Simulation summary

When stillwellite-type BaBAsO<sub>5</sub> is calculated with GW (G₀W₀@r²SCAN), the calculated least direct gap is 7.24 eV, the quasiparticle weight at valence top is 0.81, the quasiparticle weight at conduction bottom is 0.85, the calculated band gap with spin-orbit coupling is 7.24 eV and the calculated least direct gap with spin-orbit coupling is 7.24 eV.

When LaAgZnAl (F-43m) is calculated with r2SCAN meta-GGA, the electrons per atom (filled shells, Zn 3d) is 9.9, the band centre from the Fermi level (filled shells, Zn 3d) is -7.64 eV, the electrons per atom (filled shells, Al 3p) is 2.5 and the band centre from the Fermi level (filled shells, Al 3p) is -2.34 eV.

We ran HSE06 hybrid DFT on Cs1 O3 Pt1 (P6<sub>3</sub>/mmc, hexagonal) and found that its calculated band gap is 1.01 eV.

We ran r²SCAN+U on Al1 Co1 Mg30 O32 (P4/mmm, tetragonal) and found that its nearest neighbours (Al–O) is 1.87 Å, its nearest neighbours (Mg–O) is 2.01 Å and its nearest neighbours (Co–O) is 2.18 Å.

We ran r2SCAN meta-GGA on Mg19 Si12 Sr5 (P-62m, hexagonal) and found that its calculated band gap is 0.00 eV.

We ran r2SCAN meta-GGA on La3 Pd1 Si3 (Imm2, orthorhombic) and found that its elastic constant (C11) is 115 GPa, its elastic constant (C12) is 52.0 GPa, its elastic constant (C13) is 54.1 GPa, its elastic constant (C22) is 115 GPa, its elastic constant (C23) is 43.2 GPa and its elastic constant (C33) is 125 GPa.

When Ag1 Ir1 Y2 (P4/mmm, tetragonal) is calculated with r2SCAN meta-GGA, the nearest neighbours (Y–Ir) is 2.97 Å and the nearest neighbours (Y–Ag) is 3.15 Å.

When CaSb2Te4 (R-3m) is calculated with r²SCAN+rVV10, the mean electron effective mass is 0.23 m_e.

When Ca1 Ge1 Sn1 (Cmcm, orthorhombic) is calculated with r2SCAN meta-GGA, the volume is 25.5 Å³/atom.

When Au2 Rh2 Y5 (Cmce, orthorhombic) is calculated with r2SCAN meta-GGA, the electrons per atom (filled shells, Y 4d) is 2.0, the band centre from the Fermi level (filled shells, Y 4d) is -2.22 eV, the electrons per atom (filled shells, Rh 4d) is 8.5, the band centre from the Fermi level (filled shells, Rh 4d) is -2.53 eV, the electrons per atom (filled shells, Au 5d) is 9.6 and the band centre from the Fermi level (filled shells, Au 5d) is -5.12 eV.

When Bi7 C12 Fe8 Pr21 (Fm-3m, cubic) is calculated with r2SCAN meta-GGA, the wavelength (dip in reflectance) is 570 nm and the reflectance (dip in reflectance) is 38 %.

When Al1 Co2 Fe1 (P4/mmm, tetragonal) is calculated with r2SCAN meta-GGA, the colour CIELAB (L*) is 80, the colour CIELAB (a*) is -2, the colour CIELAB (b*) is 4 and the colour CIELAB (C*) is 4.

We ran r²SCAN+U on Cr1 O6 Pb1 Pu1 (P-31c, trigonal) and found that its sizes of spin moments (with spin-orbit coupling, Cr) is 2.30 μB, its sizes of spin moments (with spin-orbit coupling, Pu) is 1.45 μB and its net spin moment (with spin-orbit coupling) is 3.94 μB per formula unit.

We ran r²SCAN+rVV10 on Ag1 Ba2 Bi1 (P4/mmm, tetragonal) and found that its volume is 36.5 Å³/atom.

When Hg1 Rb1 Sb1 Se3 (P2<sub>1</sub>/c, monoclinic) is calculated with r²SCAN+rVV10, the quadrupole coupling size (Sb) is 250 MHz and the highest NQR line (Sb) is 74.5 MHz.

We ran r2SCAN meta-GGA on NiRh3Zn4 (P4/mmm) and found that its states at the Fermi level per eV per atom of its element (Ni 3d) is 0.55, its states at the Fermi level per eV per atom of its element (Rh 4d) is 0.65 and its states at the Fermi level per eV per atom of its element (Zn 3d) is 0.018.